Calculated properties

HfZrCGe [P-6m2], neutral C vacancy, 32-atom cell, from the pure elements; DFT (LDA) (remark: doubtful: it includes the strain energy of another functional's geometry); defect formation energy 3.30 eV
AgCaF3 [R3c]; hybrid DFT (HSE06); heat of formation -2.84 eV per atom
Hf2Zr6CN7 [P-1], Nb substituting for Zr (site 3 of 3), 1 in 12; AM05; electronic density of states near the Fermi level (within about 0.4 eV) 0.304 states/eV per atom
Ag4Y3Ca [P4/mmm], neutral Y vacancy defect (Vac_Y) (site 3 of 3), 32-atom supercell, elemental reference states; hybrid DFT (HSE06) (remark: doubtful: it includes the strain energy of another functional's geometry); defect formation energy 2.34 eV